Computed values

crystal & symmetry & system & theory & remark & average electron effective mass [m0] \\
\hline
GaB3N2P2 & P3m1 & - & TPSS & - & 0.33 \\
Sc$_3$YAl$_2$N$_6$ & #25 & - & mBJ & doubtful & 0.43 \\
ZnGeN$_2$ & #166 & - & SCAN & - & 0.36 \\
GeSi$_2$N$_4$ & #11 & -0.5% uniaxial deformation along [001] & DFT-PBE & - & 0.42 \\